TiSiC2 (space group Cm) by PBEsol → average volume per atom 11.6 Å3/atom
BaMgPt₂Al (space group I-4m2) by PBEsol → average volume per atom 21.2 Å3/atom